Calculated properties

Q: What does evGW@r²SCAN give for monoclinic Ba3In2As2P2 (space group Cm) (ε_biax = -0.75% in the (001) plane)?
A: The calculated E_g is 0.75 eV.

Q: What does optB88-vdW+U+SOC give for monoclinic Ba2UAg2S5 (space group C2/m)?
A: The calculated E_g is 0.98 eV.

Q: What does DFT (PBEsol) give for IrRh6Cd (space group P4/mmm) (on the lattice of IrRh6Zn)?
A: The calculated E_g is 0.00 eV.

Experiment gives YScO3 (amorphous) a band gap of 6.0 eV (film).
Q: What does r2SCAN meta-GGA give for YScO3 (space group Pnma) (-2% uniaxial strain along [001])?
A: The calculated E_g is 5.16 eV.

Task: estimate the SCAN result for Cs2AlInC4O12 (space group P-1).
Answer: calculated E_g 4.40 eV

Task: estimate the r2SCAN meta-GGA result for monoclinic CrGa (space group P2_1) (keeping the CrSn lattice).
Answer: calculated E_g 0.00 eV

Task: estimate the r2SCAN meta-GGA result for LaAlTeSe (space group Pm) (-2.25% uniaxial strain along [010], other dimensions held).
Answer: calculated E_g 0.45 eV

Q: What does HSEsol give for monoclinic Fr4NaAg3S4 (space group C2/m) (under an applied pressure of 1 GPa)?
A: The calculated E_g is 2.53 eV.

Task: estimate the HSE06 hybrid DFT result for ScTi2N3 (space group P-3m1) (on the lattice of ScHf2N3).
Answer: calculated E_g 0.00 eV

Task: estimate the HSE06 hybrid DFT result for tetragonal Sc4TiCd5 (space group P4/mmm).
Answer: calculated E_g 0.00 eV

Task: estimate the DFT (PBEsol) result for Ag2CdSnS4 (space group Ama2) (on the lattice of Ag2ZnSnS4).
Answer: calculated E_g 0.00 eV

Task: estimate the HSE06 hybrid DFT result for Ta2NbGe3C6 (space group P3m1).
Answer: calculated E_g 0.00 eV